First-principles data

The Ga–Cu complex (Ga$_{\mathrm{Si}}$–Cu$_{\mathrm{i}}$) in alpha-quartz silicon dioxide in P3$_2$21 (energetically preferred configuration in each charge state) was studied in r²SCAN (remark: the supercell may bias an open shell's anisotropy; not checked against measurements), where its strain derivative of the defect formation energy, dE_f/dε, for biaxial tension in the (001) plane, q = +1, E$_F$ at the VBM equals -91 meV/%, its rate of change of the formation energy with uniaxial-stress tensile strain along [100], q = +1, Fermi energy at the valence band edge, lowest value over orientations equals -84 meV/% and its strain coefficient of the formation energy (tension positive) for uniaxial loading along [100] with free lateral relaxation, most positive over orientations, charge +1, Fermi level at E$_V$ equals -13 meV/%. Within HSE06, the C–N complex (C$_{\mathrm{O}}$–N$_{\mathrm{O}}$) in α-aluminum oxide in R-3c (energetically preferred configuration in each charge state) (remark: the supercell may bias an open shell's anisotropy; not checked against measurements) is found to have a dE_f/dε for biaxial strain in the (001) plane, tension positive, q = 0 of -212 meV/%, a lowest slope of formation energy vs. tensile strain among defect orientations, uniaxial stress along [100], charge 0 of -100 meV/% and a rate of change of the formation energy with uniaxial-stress tensile strain along [100], q = 0, highest value over orientations of -46 meV/%. Within HSE06, the S–vacancy complex (S$_{\mathrm{O}}$–Vac$_{\mathrm{O}}$) in m-hafnia (energetically preferred configuration in each charge state) (remark: the supercell may bias an open shell's anisotropy; not checked against measurements) is found to have a strain derivative of the defect formation energy, dE_f/dε, for biaxial tension in the (001) plane, q = +1, E$_F$ at the VBM of -189 meV/% and a dE_f/dε (uniaxial stress ∥ [100], tensile ε > 0, q = +1, E$_F$ = E$_{VBM}$) of -17 meV/%. Within DD-r²SCAN, the Nb–vacancy complex (Nb$_{\mathrm{Zr}}$–Vac$_{\mathrm{Zr}}$) in m-zirconium dioxide (energetically preferred configuration in each charge state) (remark: the supercell may bias an open shell's anisotropy; not checked against measurements) is found to have a strain derivative of the defect formation energy, dE_f/dε, for biaxial tension in the (001) plane, q = -4, E$_F$ at the VBM of -248 meV/% and a dE_f/dε (uniaxial stress ∥ [100], tensile ε > 0, q = -4, E$_F$ = E$_{VBM}$) of -193 meV/%.